PBEsol run on MgZn5S4Se2 in P3m1, under 3 GPa finished: theoretical electronic band gap = 1.71 eV
QSGW run on TiRuAl2 in F-43m finished: theoretical electronic band gap = 0.84 eV
HSE06+D3(BJ) run on C10H6B2F4N4 in C2/m, under 6 GPa finished: theoretical electronic band gap = 4.65 eV
LDA run on Ba2Zn2PSbO in Cm finished: theoretical electronic band gap = 0.40 eV
WC run on FeB-type TiSi in Pnma, +2.25% shear strain between [001] and [010] finished: theoretical electronic band gap = 0.00 eV [lab value: unstrained TiSi (Pnma): band gap 0 eV (metallic, no gap)]
LDA run on chlorine azide (N3Cl) in Cmc2_1 finished: theoretical electronic band gap = 2.29 eV
HSE06 run on Ru2NiAl in Fm-3m, biaxially strained by +1% in the (001) plane finished: theoretical electronic band gap = 0.00 eV
r2SCAN+SOC run on TiZr2C2 in Immm, biaxially strained by +2% in the (001) plane finished: theoretical electronic band gap = 0.00 eV
HSEsol run on Ni12AlP3 in P4/mmm finished: theoretical electronic band gap = 0.00 eV
HSE03 run on Ge4SSe2Te in P2/m, under 6 GPa finished: theoretical electronic band gap = 0.00 eV
DD-r2SCANH run on CsCoC4O4 in I-4, biaxially strained by -1% in the (001) plane finished: theoretical electronic band gap = 6.67 eV
HSE06 run on InSiTe3, sheet finished: theoretical electronic band gap = 1.48 eV
r2SCAN run on Mn2Hg2S3Te in Pmmm (remark: not the ground state) finished: theoretical electronic band gap = 0.00 eV
PBEsol run on Ti6Ge2Pt in P-62m, same cell size and shape as Ti6Ge2Si finished: theoretical electronic band gap = 0.00 eV
HSE06 run on Mg4PtRh in Cmmm finished: theoretical electronic band gap = 0.00 eV
HSE06 run on CaZrPI in R3m, same cell size and shape as SrZrPI finished: theoretical electronic band gap = 0.00 eV